Hf$_2$Se$_4$Te$_2$Ti (space group Cm, no. 8) was studied in r²SCAN+rVV10 (remark: doubtful: it includes the strain energy of another functional's geometry), where its formation energy per atom equals -1.28 eV per atom.

CoHf$_2$Si$_2$ (space group C2/m, no. 12) was studied in SevenNet-0 (machine-learned potential), where its formation energy per atom equals -0.87 eV per atom.